{"formula": "Ga dangling bond (backed by two As and one O) with Si in place of the Ga near the interface of Al2O3 on cation-terminated In0.5Ga0.5As(001)", "case": "0.4 Å beneath interface 1 in In₀.₅Ga₀.₅As, upper cation-terminated (001) In₀.₅Ga₀.₅As–Al₂O₃ interface", "xc": "TASK", "remark": "one site in one model; shallow levels aren't counted; the defect moves or rebonds away from this site", "stable charge with the Fermi level at the VBM of In0.5Ga0.5As [e]": 2, "stable charge with the Fermi level at the CBM of In0.5Ga0.5As [e]": 0.00}